Calculated properties

Crystal & Symmetry & Case & Method & Share of the heat-carrying phonons' scattering that is by four-phonon collisions at 300 K by the Boltzmann equation in r2SCAN+U [%] & Free path beyond which half of the heat is carried at 300 K by the Boltzmann equation in r2SCAN+U [nm] \\
\hline
MgVO$_2$ & #166 & temperature: 300 & r2SCAN+U & 7.9 & 37.4 \\